First-principles data

Compound  Space group  System  Theory  Result
MgHf2In3  P4/mmm  -  r²SCAN  DOS near E_F (about ±0.4 eV) 0.466 states/eV per atom
CaFAt  P4/nmm  sheet, 3 layers  HSEsol  calculated electronic band gap 3.85 eV
(110) Y2NiZn surface  P4/mmm  7.2-Å-thick slab  HSE  DOS near E_F (about ±0.2 eV) 0.571 states/eV per atom
germanium carbide  P2/m  -  PET-OMat-S (machine-learned potential)  volume per atom 16.7 Å³/atom
RuCoNi2  P-6m2  (11-20) surface, 7.6 Å film  PET-OMat-S (machine-learned potential)  surface energy 2.40 J/m²
Ti4Ni2P3  Amm2  -  HSEsol  DOS near E_F (about ±0.2 eV) 0.360 states/eV per atom
ZnScAlSnN4  Pm  -  PET-OMat-S (machine-learned potential)  bulk elastic modulus 141 GPa
Ga2Al5N7  Imm2  -  MACE-MPA-0 (machine-learned potential)  bulk elastic modulus 186 GPa